Simulation summary

| compound | space group | system | theory | remark | result | observed |
|---|---|---|---|---|---|---|
| Sn2Se3 | P-3m1 | - | rev-vdW-DF2 | - | volume per atom 26 Å^3/atom | - |
| NaCaTi2W2Co4GeAs5 | Pm | - | r2SCAN | with spin-orbit coupling | energy above the lowest-energy combination of other phases 123 meV atom⁻¹ | - |
| monoclinic Dy4ScS7 | #12 | - | r²SCAN+rVV10 | - | plasma frequency along the direction where it is highest 3.36 eV; plasma frequency anisotropy ω_p,max/ω_p,mid 2.2 | - |
| triclinic barium hexatitanate (BaTi6O13) | #2 | - | r2SCAN | - | theoretical density 4.56 g/cm³; energy above the lowest-energy combination of other phases 1 meV atom⁻¹; E_coh 6.72 eV atom⁻¹ | - |
| YN | P63/mmc | - | HSE06 | - | theoretical band gap 1.7 eV | YN (Fm-3m): band gap = 1.5 eV |
| tetragonal Pt5BeSi2(1 0 3) surface | #129 | - | r2SCAN | - | work function Φ 5.1 eV | - |
| Ti2Be17 | R-3m | spin-orbit: if heavy | r²SCAN with the coupling to phonons | - | γ (r2SCAN, with SOC correction if any) 10.60 mJ/(mol K²) | - |
| orthorhombic TaAlSi(1 0 1) surface | #63 | - | r2SCAN | - | work function Φ 4.3 eV | - |
| triclinic ordered Ge0.625Si0.375S2 | #1 | - | r2SCAN | - | r2SCAN high-frequency relative permittivity 4.87 | - |
| SrLa2C6 | P21/c | - | r2SCAN | - | volume per atom 17 Å^3/atom | - |
| TaPtAl | F-43m | temperature: 300 | HSE06 | - | lattice thermal conductivity along the c axis at room temperature (BTE, HSE06) 62.39 W/m·K | - |
| tetragonal CaThH4 | #123 | spin-orbit: if heavy | the Boltzmann equation for a metal (r²SCAN, scaled by Ziman's formula, with PBEsol's spin-orbit correction) | - | phonon-limited resistivity at 77 K from the Ziman formula (r2SCAN, including any spin-orbit correction) 3.67 μΩ-cm | - |